Relaxed structures from a DFT study of C on Al's site next to Si on Al's site in Al2O3 (R-3c)

They can include metastable forms, forms that only their symmetry keeps from distorting, and reference structures, such as a clean host or a free molecule. Many lattices were held, and may come from another functional. Learned potentials proposed many of the starting structures, and made any amorphous part.

A supercell with the defect (74 Al, 1 C, 114 O and 1 Si atoms, charge +1, net moment 1 μB), relaxed in HSE06:
190
Lattice="4.7596 10.9917 -4.3321 7.1393 -9.6178 -4.3321 -11.8989 -1.374 -4.3321" pbc="T T T"
Al -0.003 0.005 -11.064
Al 0.002 -2.749 -10.58
Al -2.382 1.386 -10.583
Al 2.383 1.369 -10.586
O -3.111 -5.387 -9.753
O -0.921 -4.128 -9.76
O 1.659 -2.859 -9.759
O -0.73 -1.26 -9.759
O 4.046 -1.255 -9.758
O -3.313 0.006 -9.758
O -0.727 1.267 -9.753
O -3.118 2.877 -9.755
O -3.098 -2.859 -9.738
O 1.457 -0.009 -9.738
O 6.231 0.008 -9.748
O 4.036 1.262 -9.748
O 1.654 2.855 -9.75
O -0.915 4.121 -9.746
O -3.08 5.396 -9.738
Al -4.754 -5.492 -8.907
Al -0.012 -5.499 -8.925
Al -2.372 -1.361 -8.925
Al 2.391 -1.386 -8.925
Al 7.148 -1.368 -8.905
Al -4.766 2.749 -8.905
Al 0.005 2.742 -8.907
Al 4.756 2.755 -8.91
Al -2.343 6.881 -8.889
Al -4.764 -8.237 -8.419
Al -2.355 -4.123 -8.416
Al 2.371 -4.103 -8.416
Al -4.76 -0.005 -8.428
Al -0.009 -0.02 -8.416
Al 4.76 0.004 -8.428
Al 9.526 0.013 -8.391
Al -2.367 4.123 -8.419
Al 2.381 4.13 -8.435
Al -4.748 8.232 -8.391
O -3.837 -9.624 -7.588
O -1.644 -8.366 -7.587
O -6.426 -8.337 -7.583
O -4.03 -6.759 -7.581
O 0.742 -6.738 -7.589
O -6.221 -5.489 -7.58
O -1.455 -5.533 -7.628
O 3.296 -5.483 -7.576
O -4.012 -4.234 -7.576
O 0.703 -4.157 -7.568
O 5.491 -4.235 -7.581
O -1.568 -2.652 -7.568
O -6.411 -2.646 -7.578
O 3.142 -2.619 -7.628
O 7.876 -2.636 -7.588
O -3.823 -1.395 -7.59
O 0.871 -1.437 -7.568
O 5.69 -1.366 -7.587
O 10.442 -1.374 -7.576
O -6.415 -0.124 -7.584
O -1.68 -0.094 -7.628
O 3.088 -0.114 -7.589
O 7.873 -0.108 -7.582
O -4.039 1.486 -7.587
O 0.723 1.471 -7.576
O 5.484 1.497 -7.584
O 10.24 1.504 -7.571
O -6.22 2.747 -7.582
O -1.455 2.749 -7.58
O 3.298 2.754 -7.578
O 8.047 2.773 -7.583
O -4.033 4.014 -7.588
O 0.74 4.011 -7.581
O 5.474 4.042 -7.578
O -6.408 5.605 -7.576
O -1.623 5.612 -7.583
O 3.132 5.638 -7.593
O -3.813 6.868 -7.571
O 1.021 6.91 -7.565
O -6.407 8.132 -7.576
O -1.617 8.133 -7.582
O -4.026 9.724 -7.582
Al -2.374 -6.879 -6.75
Al 4.767 -2.741 -6.75
Al -2.387 1.374 -6.75
Al -7.145 -6.855 -6.741
Al 2.389 -6.861 -6.739
Al -4.753 -2.759 -6.739
Al 9.519 -2.756 -6.732
Al -7.145 1.363 -6.743
Al 2.371 1.374 -6.739
Al 7.137 1.386 -6.743
Al -4.75 5.497 -6.732
Al 0.019 5.494 -6.741
Al 4.725 5.472 -6.691
Al -2.365 9.615 -6.743
Si 0.002 -2.749 -6.564
Al 2.377 -9.602 -6.256
Al -4.741 -5.501 -6.252
Al -0.001 -5.505 -6.293
Al 4.758 -5.48 -6.252
Al -7.121 -1.379 -6.256
Al -2.383 -1.367 -6.293
Al 2.391 -1.373 -6.293
Al 7.145 -1.372 -6.254
Al -9.526 2.737 -6.251
Al -4.762 2.748 -6.254
Al -0.01 2.736 -6.252
Al 4.75 2.735 -6.256
Al -2.364 6.866 -6.251
Al 2.362 6.825 -6.207
Al 7.189 6.873 -6.207
O -0.74 -4.02 -5.588
O 1.474 -2.756 -5.587
O -0.728 -1.471 -5.587
O 4.029 -9.714 -5.408
O 1.646 -8.11 -5.419
O 6.388 -8.117 -5.406
O -0.921 -6.869 -5.424
O 3.823 -6.842 -5.404
O -3.085 -5.605 -5.417
O 1.622 -5.569 -5.391
O 6.41 -5.605 -5.414
O -5.453 -4.011 -5.404
O 4.019 -3.995 -5.417
O -8.043 -2.753 -5.408
O -3.25 -2.741 -5.392
O 6.222 -2.746 -5.418
O -10.255 -1.513 -5.43
O -5.463 -1.492 -5.419
O 4.032 -1.488 -5.424
O -7.864 0.097 -5.416
O -3.105 0.111 -5.425
O 1.635 0.064 -5.392
O 6.41 0.113 -5.416
O -10.449 1.354 -5.422
O -5.68 1.37 -5.416
O -0.927 1.353 -5.417
O 3.823 1.356 -5.419
O -7.865 2.62 -5.426
O -3.11 2.636 -5.417
O 1.637 2.607 -5.405
O 6.399 2.641 -5.416
O -5.492 4.24 -5.406
O -0.729 4.229 -5.414
O 4.021 4.221 -5.407
O -3.295 5.492 -5.421
O 1.458 5.466 -5.406
O 6.2 5.516 -5.43
O 4.001 6.735 -5.371
O -0.705 6.758 -5.422
O 6.448 8.338 -5.371
O 1.681 8.361 -5.429
O 3.836 9.656 -5.372
Al 4.734 -8.22 -4.556
Al -2.264 -4.116 -4.635
Al 2.32 -4.028 -4.635
Al -0.049 -0.102 -4.635
Al -9.514 -0.009 -4.573
Al -4.747 0.001 -4.578
Al 4.758 -0.01 -4.578
Al -2.384 4.122 -4.574
Al 2.375 4.085 -4.556
Al 4.762 8.243 -4.554
Al 2.359 -6.83 -4.091
Al 4.755 -2.754 -4.103
Al -4.711 -2.749 -4.091
Al 2.358 1.334 -4.091
Al -7.132 1.373 -4.096
Al -2.37 1.37 -4.103
Al -0.001 5.485 -4.087
Al 4.747 5.492 -4.059
O 3.073 -2.858 -3.26
O -6.201 -0.001 -3.252
O -1.439 -0.035 -3.261
O 3.097 2.831 -3.25
O 3.028 -5.323 -3.233
O 0.73 -3.91 -3.208
O -1.367 -2.798 -3.207
O 0.644 -1.538 -3.207
O -3.992 -1.265 -3.246
O 3.284 -0.031 -3.246
O 0.718 1.158 -3.233
O -4.019 1.264 -3.246
O -1.652 2.85 -3.248
O 0.917 4.096 -3.25
O 3.099 5.364 -3.239
C 0.002 -2.749 -2.982
Al 2.42 -1.395 -2.359
Al -2.379 -1.331 -2.359
Al -0.007 2.733 -2.409
Al -0.025 0.038 -1.875
